DFT results

Q: What does GGA-PBE give for Zr6Co6CuZn16 [Fm-3m]?
A: The magnetic moment is 0.1 Bohr magnetons per atom.

Q: What does GGA-PBEsol give for trigonal ordered In<sub>0.25</sub>Al<sub>0.75</sub>N [P3m1] (5 GPa)?
A: The relative volume variation is -2.602 %.

Q: What does GGA-PBEsol give for a 2D sheet of ZnSnSSe (remark: doubtful)?
A: The valence band maximum below the vacuum level is 4.9 eV.

Q: What does MACE-MPA-0 (machine-learned potential) give for tetragonal AlGaMn<sub>2</sub>Ge<sub>2</sub> [P4mm] ((110) in-plane biaxial strain of -2.4%)?
A: The volume is 14 A^3/atom.

Q: What does r²SCAN give for monoclinic V<sub>2</sub>MnCsO<sub>7</sub> [P2/c]?
A: The magnetic moment is 0.4 Bohr magnetons per atom.

Q: What does GGA-PBE give for orthorhombic Zn<sub>3</sub>CaS<sub>4</sub> [Amm2]?
A: The D<sub>calc</sub> is 3.177 g/cm^3, the average nearest-neighbor distance ⟨d<sub>NN</sub>⟩ is 2.389 Å, the a-axis length is 3.986 Å, the unit-cell parameter b is 9.572 Å, the unit-cell edge length c is 9.984 Å and the mean bond length between the S site and its 4 nearest neighbours is 2.460 Å.

Q: What does GGA-PBE give for rhombohedral GaIn<sub>4</sub>P<sub>2</sub>Sb<sub>3</sub> [R3m] (+0.8% strain applied along the [0001] axis)?
A: The a-axis length is 4.434 Å, the unit-cell edge length c is 54.89 Å, the D<sub>calc</sub> is 5.097 g/cm^3, the average nearest-neighbor distance ⟨d<sub>NN</sub>⟩ is 2.659 Å, the distance from gallium to the closest atom in its first coordination shell is 2.396 Å and the distance from gallium to the furthest atom in its first coordination sphere is 2.396 Å.

Task: estimate the PBE0@PBE result for cubic In<sub>4</sub>ZnMgO<sub>8</sub> [F-43m].
Answer: computed VBM–CBM gap 3.9 eV

Task: estimate the GGA-PBE result for NaCuH2Te2 [Pccm].
Answer: hole eff. mass (directional harmonic avg.) 0.654 m0

Task: estimate the GGA-PBEsol result for tetragonal ordered PbS<sub>0.5</sub>Se<sub>0.5</sub> [P4/mmm] ((001) in-plane biaxial strain of -2.4%).
Answer: elastic strain energy 16.80 meV atom⁻¹ and avg. in-plane stress (+ = tension) -4.314 GPa

Q: What does MACE-MPA-0 (machine-learned potential) give for Ge15Si [Pm]?
A: The volume is 23 A^3/atom.

Q: What does PET-OMat-S (machine-learned potential) give for tetragonal Zn<sub>2</sub>SnPAs [P4mm]?
A: The volume is 23 A^3/atom.